DFT results

## Br₂ClFrHg (P4/mmm)
r²SCAN+rVV10 results
formation energy: -1.26 eV per atom

## IrPd<sub>4</sub>Pt<sub>4</sub> (I4/mmm)
DFT (r2SCAN) results
reflectance (450 nm): 70 %
reflectance (550 nm): 75 %
reflectance (633 nm): 77 %
reflectance (650 nm): 78 %

## Ca<sub>4</sub>PS<sub>2</sub>Cl (I4/mmm)
DFT (r2SCAN) results
nearest neighbours (Ca–P): 2.75 Å
nearest neighbours (Ca–Cl): 2.86 Å
nearest neighbours (Ca–S): 2.87 Å

## LiNpNSe (R-3m)
DFT (r2SCAN) results
sizes of spin moments (with spin-orbit coupling, Np): 2.40 μB

## CrTi4S8 (C2/m)
DFT (r2SCAN) results
remark: metallic, and in good metals electrons carry most of the heat
bulk over shear modulus: 1.25
longitudinal sound speed: 5.94 km/s
transverse sound speed: 3.70 km/s
mean sound speed: 4.07 km/s
Debye temperature: 462 K
minimum lattice thermal conductivity: 1.1 W/(m K)

## Sc<sub>3</sub>CSe<sub>2</sub> (C2/m)
DFT (r2SCAN) results
interband ε2 (0.5 eV): 3.4
interband ε2 (0.75 eV): 1.1
interband ε2 (1 eV): 0.81
interband ε2 (1.25 eV): 1.3
interband ε2 (1.5 eV): 2.0
interband ε2 (2 eV): 2.8

## EuAsO<sub>2</sub>Br (P2<sub>1</sub>/m)
DFT (r2SCAN) results
mean Bader charge (Eu): 1.60 e
mean Bader charge (As): 1.72 e
mean Bader charge (O): -1.27 e
mean Bader charge (Br): -0.77 e

## Tl2Te3 (Cc)
r²SCAN+rVV10 results
nearest neighbours (Te–Te): 2.83 Å
nearest neighbours (Tl–Te): 3.30 Å

## Na<sub>3</sub>Cr<sub>2</sub>MoO<sub>6</sub> (C2/m)
r²SCAN+U results
electron density of states mass: 2.4 m_e
effective density of conduction states at 300 K: 9.6e+19 per cm³
distance to the next conduction band of its spin: 0.23 eV
distance to the conduction bottom of the other spin: 0.85 eV
hole mass: 2.8 m_e
hole density of states mass: 2.3 m_e

## Ag<sub>2</sub>SbBr<sub>5</sub> (Cm)
r²SCAN+rVV10 results
formation energy: -0.46 eV per atom

## La<sub>4</sub>CuIn<sub>3</sub> (P4/mmm)
DFT (r2SCAN) results
formation energy: -0.50 eV per atom

## V<sub>3</sub>P (I-4)
DFT (r2SCAN) results
interband ε2 (0.5 eV): 100
interband ε2 (0.75 eV): 72
interband ε2 (1 eV): 49
interband ε2 (1.25 eV): 42
interband ε2 (1.5 eV): 36
interband ε2 (2 eV): 31

## KGaSe2 (C2/c)
r²SCAN+rVV10 results
electron effective mass: 0.25 electron masses

## MnSbSe<sub>4</sub> (C2/m)
r²SCAN+rVV10 results
field gradient Vzz (Mn): 1.01 ×10²¹ V/m²
field gradient's asymmetry (Mn): 0.98
quadrupole coupling size (Mn): 8.10 MHz
highest NQR line (Mn): 2.15 MHz
field gradient Vzz (Sb): 1.91 ×10²¹ V/m²
field gradient's asymmetry (Sb): 0.03

## Pd<sub>2</sub>AgS (P2<sub>1</sub>/c)
DFT (r2SCAN) results
mean Bader charge (Pd): 0.13 e
mean Bader charge (Ag): 0.10 e
mean Bader charge (S): -0.36 e

## Nb<sub>2</sub>Mn<sub>21</sub>B<sub>6</sub> (Fm-3m)
DFT (r2SCAN) results
states at the Fermi level: 0.61 per eV per atom

## RbNa<sub>6</sub>Hg<sub>4</sub> (P-6m2)
DFT (r2SCAN) results
colour CIELAB (L*): 89
colour CIELAB (a*): -1
colour CIELAB (b*): 4
colour CIELAB (C*): 4

## TlYSn<sub>2</sub>Cl<sub>8</sub> (P-1)
r²SCAN+rVV10 results
mean Bader charge (Tl): 0.78 e
mean Bader charge (Y): 2.19 e
mean Bader charge (Sn): 1.35 e
mean Bader charge (Cl): -0.71 e

## Bi<sub>3</sub>In<sub>5</sub>S<sub>12</sub> (C2/m)
DFT (r2SCAN) results
bulk over shear modulus: 1.99
longitudinal sound speed: 3.69 km/s
transverse sound speed: 2.02 km/s
mean sound speed: 2.26 km/s
Debye temperature: 234 K
minimum lattice thermal conductivity: 0.52 W/(m K)

## TlNb3VCl11 (Pnma)
r²SCAN+U results
electrons per atom (filled shells, Tl 6s): 2.0
band centre from the valence band top (filled shells, Tl 6s): -5.28 eV
electrons per atom (filled shells, Tl 6p): 0.6
electrons per atom (filled shells, Nb 4d): 3.8
band centre from the valence band top (filled shells, Nb 4d): -3.30 eV
electrons per atom (filled shells, V 3d): 3.6

## V<sub>2</sub>Te<sub>3</sub> (R-3c)
DFT (r2SCAN) results
sizes of spin moments (with spin-orbit coupling, V): 2.17 μB
sizes of spin moments (with spin-orbit coupling, Te): 0.19 μB
net spin moment (with spin-orbit coupling): 4.11 μB per formula unit

## MgAg2Zn2 (C2/m)
DFT (r2SCAN) results
states at the Fermi level: 0.24 per eV per atom

## chalcopyrite LiInSe2 (I-42d)
r²SCAN+rVV10 shifted to the HSE06 gap results
refractive index at long wavelengths: 2.33
electronic permittivity: 5.45
refractive index at 589 nm: 2.50
birefringence at long wavelengths: 0.002
birefringence at 589 nm: 0.009
onset of direct absorption at 1 per μm: 2.67 eV
observed: LiInSe2 (Pna21): refractive index = 2.6035 (single crystal, at 500 nm, greatest principal value, as-grown crystal, n_Z)

## SnV<sub>3</sub>O<sub>8</sub> (Cm)
r²SCAN+U shifted to the HSE06 gap results
computed onset above band gap: 0.00 eV
onset of direct absorption at 10 per μm: 1.41 eV
direct absorption at 589 nm: 17 per μm
efficiency of an ideal solar cell 0.5 μm thick by direct absorption: 33.6 %